Calculated properties

formula, symmetry, case, functional, energy relative to the unstrained cell [meV/atom], "uniaxial stress, positive in tension [GPa]"
Bi₃SbSeTe₅, #6, uniaxially strained by -0.8% along [100], GFN1-xTB (tight binding), 0.230, -0.317